compound & symmetry & functional & density of electronic states g(E) within roughly 0.4 eV on either side of the Fermi level [states/eV per atom] \\
\hline
tetragonal As1 La1 O1 Ru1 & P4/nmm & DFT (PBEsol) & 0.308 \\